{"formula": "Pt₂Cu", "sg": "P6₃/mmc, no. 194", "xc": "r2SCAN, intrinsic part, bands filled at 300 K", "r2SCAN SHC [ħ/e S/cm]": 1284, "r2SCAN spin Hall conductivity with spin polarization parallel to the spin current [ħ/e S/cm]": 279}
{"formula": "TaTe₅", "sg": "Cmcm, no. 63", "xc": "r2SCAN, intrinsic part, bands filled at 300 K", "r2SCAN SHC [ħ/e S/cm]": 182, "r2SCAN spin Hall conductivity with spin polarization parallel to the spin current [ħ/e S/cm]": 100}
{"formula": "Ta₃Zn₂GaC", "sg": "Fd3̄m, no. 227", "xc": "r2SCAN, intrinsic part, bands filled at 300 K", "r2SCAN SHC [ħ/e S/cm]": -1502, "r2SCAN spin Hall conductivity with spin polarization parallel to the spin current [ħ/e S/cm]": 0}
{"formula": "OsSi", "sg": "Pm-3m", "xc": "r2SCAN, intrinsic part, bands filled at 300 K", "r2SCAN SHC [ħ/e S/cm]": -269, "r2SCAN spin Hall conductivity with spin polarization parallel to the spin current [ħ/e S/cm]": 0}
{"formula": "RhPtSb", "sg": "Pnma", "xc": "r2SCAN, intrinsic part, bands filled at 300 K", "r2SCAN SHC [ħ/e S/cm]": 229, "r2SCAN spin Hall conductivity with spin polarization parallel to the spin current [ħ/e S/cm]": 133}
{"formula": "ThBiSb", "sg": "I4/mmm", "xc": "r2SCAN, intrinsic part, bands filled at 300 K", "r2SCAN SHC [ħ/e S/cm]": 114, "r2SCAN spin Hall conductivity with spin polarization parallel to the spin current [ħ/e S/cm]": 447}
{"formula": "Ta₁₀Sb₅As₂I", "sg": "Pm, no. 6", "xc": "r2SCAN, intrinsic part, bands filled at 300 K", "r2SCAN SHC [ħ/e S/cm]": -791, "r2SCAN spin Hall conductivity with spin polarization parallel to the spin current [ħ/e S/cm]": 289}
{"formula": "A15 Nb₃Au", "xc": "r2SCAN, intrinsic part, bands filled at 300 K", "remark": "without its moments", "r2SCAN SHC [ħ/e S/cm]": -757, "r2SCAN spin Hall conductivity with spin polarization parallel to the spin current [ħ/e S/cm]": 0}
{"formula": "Pb₄Bi₃", "sg": "R3̄, no. 148", "xc": "r2SCAN, intrinsic part, bands filled at 300 K", "r2SCAN SHC [ħ/e S/cm]": 670, "r2SCAN spin Hall conductivity with spin polarization parallel to the spin current [ħ/e S/cm]": 249}
{"formula": "WIrGe₃", "sg": "P4̄c2, no. 116", "xc": "r2SCAN, intrinsic part, bands filled at 300 K", "remark": "without its moments", "r2SCAN SHC [ħ/e S/cm]": 67, "r2SCAN spin Hall conductivity with spin polarization parallel to the spin current [ħ/e S/cm]": 78}
{"formula": "Cu₇Ni₂Te₁₂", "sg": "P3̄1m, no. 162", "xc": "r2SCAN, intrinsic part, bands filled at 300 K", "r2SCAN SHC [ħ/e S/cm]": 198}
{"formula": "IrPd6Ge", "sg": "Fm-3m", "xc": "r2SCAN, intrinsic part, bands filled at 300 K", "r2SCAN SHC [ħ/e S/cm]": 441, "r2SCAN spin Hall conductivity with spin polarization parallel to the spin current [ħ/e S/cm]": 0}